Task: estimate the PBEsol result for NbW [P4/nmm].
Answer: density of states within about 0.2 eV of the Fermi level 0.577 states/eV per atom and mean Fermi velocity 7.485 10⁵ m/s

Task: estimate the HSE06 result for SrZn2Sn2 [P21/m].
Answer: density of states within about 0.2 eV of the Fermi level 0.162 states/eV per atom

Q: What does r2SCAN give for a Ge(In) center in TiCu9In2 [R-3m] (on 1 of 8 sublattice sites) (remark: doubtful)?
A: The substitution energy is 0.6 eV.

Q: What does LDA give for the (110) surface of Hf2FeIn [P4/mmm] (10.7 Å film) (remark: doubtful: it includes the strain energy of another functional's geometry)?
A: The surface energy is 1.7 J/m².

Task: estimate the HSE06 result for the (11-20) surface of KTiS2 [R3m] (t_film = 7.1 Å).
Answer: electron affinity 1.6 eV

Task: estimate the HSE06 result for a neutral Pt vacancy in Ca3YPt4 [I4/mmm] (32-atom cell, from the pure elements) (remark: doubtful: it includes the strain energy of another functional's geometry).
Answer: formation energy 1.6 eV

Q: What does DSH give for a Vac(O)^{×} center (next to 1 Hf and 2 Sn) in HfSnO4 [P-42_1m] (simulation box of 24 atoms)?
A: The computed widest gap near the Fermi level is 3.228 eV and the computed gap between filled and empty levels is 3.228 eV.

Task: estimate the PBEsol result for the (110) surface of Y5RuIr4 [P4/mmm] (t_film = 7.2 Å) (remark: doubtful).
Answer: density of states within about 0.2 eV of the Fermi level 0.649 states/eV per atom

Task: estimate the HSE06 result for Pd8Cu [I4/mmm].
Answer: density of states within about 0.2 eV of the Fermi level 0.942 states/eV per atom

Q: What does PBEsol give for the (010) surface of Ga2PSb [Cm] (t_film = 6.1 Å) (remark: doubtful: the gap is so narrow that the bands may be crossed or inverted)?
A: The computed band gap is 0.1 eV.

Q: What does r2SCAN give for the (11-20) surface of Mg3Hf2 [R-3m] (t_film = 9.5 Å)?
A: The mean distance to the nearest neighbour is 3.053 Å, the distance between the film's outermost nuclei is 7.977 Å and the shortest distance between two atoms is 2.917 Å.

Q: What does PBEsol give for the (11-20) surface of ZnBi2O6 [P-31m] (t_film = 10.9 Å)?
A: The ionization energy is 7.7 eV.

Q: What does PET-OMat-S (machine-learned potential) give for Co2Ni3 [I4/mmm]?
A: The bulk modulus is 193 GPa.

Task: estimate the r2SCAN result for the (010) surface of MoCoGe4 [Pmc2_1] (t_film = 16.1 Å).
Answer: density of states within about 0.2 eV of the Fermi level 0.538 states/eV per atom

Q: What does HSE06+D3(BJ) give for a two-dimensional structure of HfSbS4 [C2/m] (1 ML) (remark: doubtful: it includes the strain energy of another functional's geometry)?
A: The formation energy is -0.9 eV per atom.

Q: What does LDA+U give for NiBiF5 [C2/c] (remark: not the ground state)?
A: The largest spin moment on one atom is 1.771 μB.

Task: estimate the HISS+SOC result for Al5Ga3Sb4As4 [Cm].
Answer: volume 26 Å³ per atom

Q: What does HSE06 give for the (110) surface of Sc2AsSb [P4/mmm] (t_film = 8.4 Å) (remark: doubtful: it includes the strain energy of another functional's geometry)?
A: The surface energy is 0.6 J/m².

Q: What does HSEsol give for the (010) surface of GdRu2B2 [Fddd] (t_film = 8.9 Å)?
A: The density of states within about 0.2 eV of the Fermi level is 0.278 states/eV per atom, the spin polarisation near the Fermi level is 10.06 % and the largest spin moment on one atom is 7.082 μB.

Task: estimate the HSE06+D3(BJ) result for a neutral Cl vacancy (site 2 of 2) in LaHCl2 [R3m] (28-atom cell, from the pure elements) (remark: doubtful: it includes the strain energy of another functional's geometry).
Answer: formation energy 4.7 eV

Task: estimate the rMS-RPBEl result for the (100) surface of V2WCr3 [Cmmm] (8.3 Å film) (remark: doubtful: it includes the strain energy of another functional's geometry).
Answer: surface energy 3.2 J/m²

Q: What does PBEsol give for an O(i)^{×} center in La2Pd3AuAs4 [P-4m2] (30-site supercell, all Δμ = 0 relative to the elemental phases)?
A: The formation energy is -1.8 eV.

Q: What does HSE06 give for a Bi(Zr)^{×} center (next to 3 Bi, 2 Ga and 10 Zr) in Zr10Ga3Bi3 [P-62m] (simulation box of 32 atoms)?
A: The density of states within about 0.4 eV of the Fermi level is 0.498 states/eV per atom.

Task: estimate the HSE06 result for CsLiSeO4 [F-43m].
Answer: computed smallest direct gap 6.181 eV